Computed values

## wurtzite CdS (P63mc)
GW (G₀W₀@PBE) results
calculated bandgap energy: 2.02 eV
measured: band gap 2.53 eV (wurtzite, 300 K)

## AlAsIn<sub>2</sub>P<sub>2</sub> (P3m1)
GFN1-xTB (tight binding) results
volume per atom: 24.8 A^3/atom

## AlGa<sub>4</sub>InSb<sub>6</sub> (Cm), (001) plane strained biaxially by -1.5%
r2SCAN meta-GGA results
maximum first-shell Sb–neighbour separation r<sub>max</sub>: 2.795 Å
out-of-plane strain ε<sub>⊥</sub> for the (001) orientation: 1.126 %

## Ag<sub>2</sub>In (P6<sub>3</sub>/mmc)
MACE-MPA-0 (machine-learned potential) results
volume per atom: 19.8 A^3/atom

## C<sub>2</sub>GeSi<sub>3</sub> (P3m1)
PET-MAD-S 1.6 (machine-learned potential) results
compression modulus: 148 GPa

## wurtzite GeSi
SevenNet-0 (machine-learned potential) results
volume per atom: 22.1 A^3/atom

## rock-salt CZr
AM05 results
remark: without LO-TO splitting
maximum zone-center phonon frequency (no LO-TO splitting): 444 cm^-1
measured: zone-centre TO phonon 13 THz (zone-centre optical mode, TO and LO not distinguished)

## MgO<sub>2</sub>Zn (R-3m), (0001) plane strained biaxially by +1.5%
PBE0@PBE results
calculated bandgap energy: 4.74 eV
measured: Mg0.5Zn0.5O (alloy): band gap 4.5 eV (film)

## CuFe<sub>2</sub>Pd (P3m1)
GGA-PBEsol results
magnetic moment: 1.39 Bohr magnetons per atom

## PtSn<sub>4</sub> (Ccce), +1.5% (001) biaxial strain, out-of-plane dimension fixed
r2SCAN meta-GGA results
density of electronic states g(E) within roughly 0.2 eV on either side of the Fermi level: 0.315 states/eV per atom
average in-plane normal stress (+ tensile, − compressive): 2.221 GPa

## cubic ClCsO<sub>4</sub>, uniaxial strain ε = +1% along [110]
r2SCAN meta-GGA results
remark: doubtful
directionally averaged hole effective mass (harmonic mean): 3.688 m_e

## AlNi<sub>2</sub>Ru (Fm-3m), same cell size and shape as MnNi<sub>2</sub>Al
GGA-PBEsol results
average nearest-neighbor distance: 2.473 Å
average Ru-site bond length (8 nearest neighbors): 2.473 Å

## Ba3ZrTi2O9 (Pmm2), at 6 GPa
optB88-vdW results
calculated minimum vertical band gap: 2.493 eV

## As<sub>2</sub>Ga<sub>3</sub>In<sub>2</sub>P<sub>3</sub> (Cm)
GGA-PBE results
longitudinal wave velocity of the polycrystalline aggregate: 4.905 km s⁻¹
transverse acoustic velocity v<sub>T</sub> in polycrystalline form: 2.841 km s⁻¹
Debye characteristic temperature from elastic data: 323.9 K

## Nb<sub>2</sub>O<sub>5</sub> (P2<sub>1</sub>/m)
PBE+D3(BJ) results
lattice parameter along the a axis: 6.687 Å
lattice constant b: 3.806 Å
unit cell dimension c: 7.047 Å
mass density: 4.922 g cm⁻³
average nearest-neighbor distance: 1.844 Å
conventional unit cell angle β: 90.04 deg
measured: Nb2O5 (phase not stated): density 4.55 g/cm³

## Al4P2AsSb (Pmm2)
r2SCAN meta-GGA results
volume per atom: 23.1 A^3/atom

## GeHfO<sub>4</sub> (Cmmm)
GW (G₀W₀@PBE) results
calculated minimum vertical band gap: 3.289 eV

## AlP<sub>2</sub>Sc (P4/mmm)
GGA-PBEsol results
compression modulus: 101 GPa

## Na2AgFeO3 (P21/c)
PBE+U results
volume per atom: 15.1 A^3/atom

## MoTe<sub>4</sub>W (P2<sub>1</sub>/m), (001) plane strained biaxially by +2.4%
r2SCAN meta-GGA results
density of electronic states g(E) within roughly 0.4 eV on either side of the Fermi level: 0.323 states/eV per atom

## Bi<sub>2</sub>O<sub>4</sub>RbTl (C2), uniaxial strain ε = -1% along [100]
GGA-PBE results
remark: doubtful
lattice constant b: 10.20 Å
unit cell dimension c: 5.894 Å
maximum first-shell O–neighbour separation r<sub>max</sub>: 2.312 Å

## NNaO<sub>3</sub> (R32), [1-100], [0001] shear strain component = +6.75%
HSE06 hybrid DFT results
calculated minimum vertical band gap: 5.370 eV

## Ga5AlAs6 (C222), +1% biaxial strain in the (001) plane
HSE06@PBE results
calculated minimum vertical band gap: 0.873 eV

## Pb2Se2VO8Cl (P21)
GGA-PBEsol results
calculated bandgap energy: 1.33 eV
measured: Pb2Se2VO8Cl (monoclinic): band gap 2.41 eV